Simulation summary

α-cristobalite SiO2(101) surface with 4.9 single silanol groups/nm², reaction Ta-O-H* + TiCl4 → Ta-O-TiCl3* + HCl (next cycle's ligand exchange; following O-H* + TaCl5 → O-TaCl4* + HCl and then O-TaCl4* + H2O → O-TaCl3(OH)* + HCl and then O-TaCl3(OH)* + H2O → O-TaCl2(OH)2* + HCl and then O-TaCl2(OH)2* + H2O → O-TaCl(OH)3* + HCl and then O-TaCl(OH)3* + H2O → O-Ta(OH)4* + HCl; the grafted Ta is bonded to one O and one OH of the surface), 1.63 nm² cell by r2SCAN+rVV10 => newly formed Ti–O bond distance in the final state 1.82 angstrom